Computed values

orthorhombic uranium iridium silicide U$_{2}$Ir$_{3}$Si$_{5}$ (#72); DFT (r2SCAN); U 6d partial density of states at the Fermi level per eV per U atom 0.34; U 5f partial density of states at the Fermi level per eV per U atom 1.45; Ir 5d partial density of states at the Fermi level per eV per Ir atom 0.22; Si 3p partial density of states at the Fermi level per eV per Si atom 0.13
orthorhombic Sr$_{3}$In$_{4}$ intermetallic (#71); DFT (r2SCAN); Sr 4d partial density of states at the Fermi level per eV per Sr atom 0.39; In 5s partial density of states at the Fermi level per eV per In atom 0.021; In 5p partial density of states at the Fermi level per eV per In atom 0.39
monoclinic VNd$_{3}$O$_{4}$Se$_{3}$ (#6); DFT (r2SCAN); effective mass m$_{n}$* for electrons 13° away from the c axis 1.2 m0; electron mass in a direction 13° away from the perpendicular to the b–c plane 4.2 m0; electron effective mass along b 7.7 m0
tetragonal CrPd$_{15}$Zn$_{4}$ intermetallic (#123); DFT (r2SCAN); atomic volume 15 Å³ per atom
monoclinic copper vanadium bromide Cu$_{2}$VBr$_{6}$ (#15); r2SCAN+U+rVV10; magnitude of C$_{Q}$(V) 8.42 MHz; max. NQR freq. (V) 1.80 MHz
tetragonal La$_{4}$SiSb$_{2}$ (#122); r2SCAN+rVV10; ⟨q$_{Bader}$⟩(La) 1.33 e; ⟨q$_{Bader}$⟩(Si) -1.94 e; ⟨q$_{Bader}$⟩(Sb) -1.70 e
monoclinic BiNa$_{2}$AsSe$_{4}$ (#10); hybrid DFT (HSE06); calculated smallest valence-to-conduction band separation at the same k-point 1.68 eV; calculated E$_{g}$^SOC 1.06 eV; calculated min. direct gap (incl. SOC) 1.46 eV
monoclinic CdCu$_{2}$B$_{2}$O$_{6}$ (#14); DFT (r2SCAN); electron effective mass 29.00 m0
tetragonal strontium tin germanide Sr$_{2}$SnGe$_{2}$ (#127); DFT (r2SCAN); atomic volume 28 Å³ per atom
TaPt2 (Cmcm); DFT (r2SCAN); shear modulus 85.2 GPa; Young's modulus (Y) 231 GPa; Poisson's ratio 0.35; crystal density 19.6 g/cc; K 264 GPa; A^U 2.1
rhombohedral thallium terbium telluride TlTbTe$_{2}$ (#166); r2SCAN+rVV10; ⟨q$_{Bader}$⟩(Tl) 0.50 e; ⟨q$_{Bader}$⟩(Tb) 1.76 e; ⟨q$_{Bader}$⟩(Te) -1.13 e
trigonal cesium sodium tin fluoride CsNaSnF$_{6}$ (#149); DFT (r2SCAN); energy separation between the two highest valence bands 0.00 eV
AgNiTe (F-43m); DFT (r2SCAN); average volume of silver atoms by Bader partitioning 18.3 Å³; average volume of nickel atoms by Bader partitioning 12.5 Å³; average volume of tellurium atoms by Bader partitioning 26.0 Å³
Lu2Mn2O7 (Fd-3m); r2SCAN+U; occupation n_2p per O atom 4.9; O 2p-band center vs. VBM (occupied states) -2.61 eV
tetragonal MoIrZn$_{2}$ intermetallic (#99); DFT (r2SCAN); nearest-neighbour Zn–Zn distance 2.62 Å; distance between the nearest iridium and zinc atoms 2.65 Å; distance between the nearest molybdenum and iridium atoms 2.66 Å
monoclinic VRbOF$_{4}$ (#14); DFT (r2SCAN); occupation n_2p per F atom 5.5; F 2p-band center vs. VBM (occupied states) -1.79 eV